Computed values

Q: What does r²SCAN give for SnCo3Ta2 (P63/mmc)?
A: The theoretical bandgap energy is 0.00 eV.